Computed values

monoclinic Cd₂Sn₂AsSb₃ (C2) | DFT (r2SCAN) | mean distance from Sn to its 4 nearest neighbours: 2.786 Å
monoclinic SnSi₃Ge₄ (Pm) | DFT (r2SCAN) | mean distance from Sn to its 4 nearest neighbours: 2.575 Å | mean distance from Si to its 4 nearest neighbours: 2.440 Å